First-principles data

HSE06 predicts that a (100) slab of Ag1 Cu7 (thickness of about 7 Å, with substitution of the outermost Ag by Rh) has a density of states within about 0.2 eV of the Fermi level of 0.237 states/eV per atom.
r²SCAN gives a (100) slab of tetragonal La1 Ni1 P2 V1 (No. 119) (5.7 Å slab) a density of states within about 0.2 eV of the Fermi level of 0.500 states/eV per atom, a spin polarisation near the Fermi level of 25.53 % and a largest spin moment on one atom of 1.978 μB.
HSEsol gives a (100) slab of orthorhombic Ba2 Pd1 Sr3 (No. 71) (8.8 Å slab) a density of states within about 0.2 eV of the Fermi level of 0.733 states/eV per atom.
vdW-DF3-opt1 gives a (001) slab of MnP-type RhSb (6.3 Å slab) a density of states within about 0.2 eV of the Fermi level of 0.428 states/eV per atom.
GGA-PBEsol predicts that rhombohedral Cu1 F6 Ni1 (No. 148) has a density of states within about 0.2 eV of the Fermi level of 0.431 states/eV per atom, a spin polarisation near the Fermi level of -99.70 %, a shear modulus (Hill average) of 33.93 GPa, a Young's modulus (Hill average) of 81.67 GPa, an elastic constant C11 of 77.16 GPa and an elastic constant C12 of 4.01 GPa.
WC gives a (10-11) slab of rhombohedral Au4 In2 Sb1 (No. 166) (15.6 Å slab) a density of states within about 0.2 eV of the Fermi level of 0.393 states/eV per atom.
r²SCAN+rVV10 gives a (11-20) slab of rhombohedral C2 N2 Nb1 Ti3 (No. 160) (6.1 Å slab) a density of states within about 0.2 eV of the Fermi level of 0.464 states/eV per atom.
HSE06 gives a (001) film of Fe3Co4 (about 10 Å thick ({100} on the underlying cubic axes), with Pd for the outermost Co) a density of states within about 0.2 eV of the Fermi level of 0.277 states/eV per atom, a spin polarisation near the Fermi level of -29.27 % and a largest spin moment on one atom of 3.478 μB.
LDA predicts that the (100) surface of CaScTaIr2 (I-4m2) (6.5 Å film) has a density of states within about 0.2 eV of the Fermi level of 1.029 states/eV per atom.
GGA-PBEsol predicts that the (100) surface of Cr2Rh3Pt4 (C2/m) (8.1 Å film) (remark: not the ground state) has a density of states within about 0.2 eV of the Fermi level of 1.301 states/eV per atom, a spin polarisation near the Fermi level of 33.60 % and a largest spin moment on one atom of 2.646 μB.
r²SCAN predicts that a (100) slab of tetragonal Cu2 Gd1 Si2 (No. 139) (5.9 Å slab) (remark: doubtful) has a density of states within about 0.2 eV of the Fermi level of 0.490 states/eV per atom.
r²SCAN gives a (101) slab of tetragonal Cu3 Sc1 Y2 (No. 123) (12.7 Å slab) a density of states within about 0.2 eV of the Fermi level of 0.645 states/eV per atom.
HSE06 predicts that orthorhombic Ni1 Pt2 Ta1 (No. 59) has a density of states within about 0.2 eV of the Fermi level of 0.337 states/eV per atom.
r²SCAN+SOC predicts that tetragonal In1 Pt2 Y2 (No. 127) (remark: doubtful) has a density of states within about 0.2 eV of the Fermi level of 0.514 states/eV per atom.
v2-sregTM predicts that a (100) slab of orthorhombic Co2 Sn1 Zr2 (No. 65) (5.8 Å slab) has a density of states within about 0.2 eV of the Fermi level of 0.953 states/eV per atom.
TASK gives a (10-10) slab of hexagonal Cu2 La1 Mg1 (No. 194) (11.9 Å slab) a density of states within about 0.2 eV of the Fermi level of 0.710 states/eV per atom.